Computed values

Compound & Space group & Case & Functional & Remark & Theoretical largest Eg near the Fermi energy [eV] & Theoretical gap between the highest occupied and lowest unoccupied levels [eV] \\
\hline
tetragonal ordered Hf0.5Zr0.5O2 & I4_1md & - & DFT-PBEsol & - & 4.213 & 4.213 \\
trigonal Pb6S5Te & P-3m1 & - & hybrid DFT (HSE06) & - & 0.918 & 0.918 \\
rhombohedral B5N3P2 & R3m & - & GW (G0W0 from HSE06) & - & 1.150 & 1.150 \\
Zr2TiSn2Se10 & P3m1 & Al substituting for Sn (site 1 of 2), 1 in 6 & HSE06+D3(BJ) & - & 0.394 & 0.000 \\
CaSn2S3 & I4/mmm & - & LMBJ & - & 0.652 & 0.652 \\
monoclinic Rb2Ag2ZrS2Se2 & C2 & Zr-site Ta, sublattice concentration 1/4 & hybrid DFT (HSE06) & - & 2.573 & 0.000 \\
langasite-type Ba3Ga3Si2TaO14 & - & - & HISS & - & 6.696 & 6.696 \\
Ga3AlP2As2 & Amm2 & - & hybrid DFT (HSE06) & - & 1.901 & 1.901 \\
orthorhombic Fr2ZnSe2 & Ibam & - & hybrid DFT (HSE06) & - & 2.615 & 2.615 \\
monoclinic ordered AgTe0.5S1.5 & Cc & S-site Se (site 3 of 3), 4.17% Se substitution & DD-RSH-CAM & doubtful: the k-points may have missed a band edge, or a crossing of bands & 2.828 & 2.828 \\
tetragonal ordered ZnGe0.5Si0.5N2 & I-4 & Ge-site Sn, sublattice concentration 1/4 & TASK & - & 3.266 & 3.266 \\
orthorhombic ordered Cs0.2Rb0.8I & Immm & I-site Br (site 1 of 3), sublattice concentration 1/15 & hybrid DFT (HSE06) & - & 4.786 & 4.786 \\